Computed values

Compound, System, Functional, Remark, "Molecular E_ads, negative for exothermic adsorption [eV]"
clean Ru(0001) surface, "dicobalt hexacarbonyl tert-butylacetylene adsorbed on a full inhibitor layer of (dimethylamino)trimethylsilane (bound by SiMe3(NMe2) → SiC5H14N* + ½ H2; 1.9 per nm²), less one molecule per cell,, 1.57 nm² cell", rev-vdW-DF2//r²SCAN+rVV10, not checked against measurements, -6.67
a-HfO2 with 6.7 F/nm², "MoO2Cl2 adsorbed, 1.19 nm² cell", optB88-vdW//r²SCAN+rVV10, not checked against measurements; includes a rearrangement of the surface; one patch of a glass that a learned potential made; the slab has a lower form, -1.30
a-SiO2 (4.1 OH/nm²), "HfCl4 adsorbed on a full inhibitor layer of benzoic acid (bound by PhCOOH + OH* → C7H5O2* + H2O; 3.4 per nm²), 1.45 nm² cell", HSE06-D3(BJ)//r²SCAN+rVV10, not checked against measurements; one patch of a glass that a learned potential made; the slab has a lower form, -1.06
clean Cu(111) surface, "pentakis(dimethylamido)tantalum adsorbed on a full inhibitor layer of aniline (bound by aniline → C6H6N* + ½ H2; 5.4 per nm²), 1.48 nm² cell", rev-vdW-DF2//r²SCAN+rVV10, not checked against measurements, -0.56
bare TiN(100) slab, "dicobalt hexacarbonyl tert-butylacetylene adsorbed, 1.16 nm² cell", rev-vdW-DF2//r²SCAN+rVV10, not checked against measurements; the adsorbed molecule has a nearly broken bond, -2.14
clean W(110) surface, "TaCl5 adsorbed on a full inhibitor layer of butanethiol (bound by BuSH → C4H9S* + ½ H2; 6.1 per nm²), 1.48 nm² cell", r²SCAN+rVV10, not checked against measurements, -0.69
"amorphous MoO3 with 4.1 OH per nm² (a model of molybdenum's native oxide), carrying the product of O-H* + Ru(C6H6)(chd) → O-Ru(C6H6)(chd·H)*", "H2 adsorbed, 1.46 nm² cell", rev-vdW-DF2//r²SCAN+rVV10, not checked against measurements; one patch of a glass that a learned potential made; the precursor's own reaction is doubtful, -0.13
a-Al2O3 (7.2 OH/nm²), "diethylzinc adsorbed on a full inhibitor layer of (dimethylamino)trimethylsilane (bound by SiMe3(NMe2) + H* → SiC3H9* + C2H7N; 2.7 per nm²), 1.11 nm² cell", rev-vdW-DF2//r²SCAN+rVV10, not checked against measurements; one patch of a glass that a learned potential made; the slab has a lower form, -0.62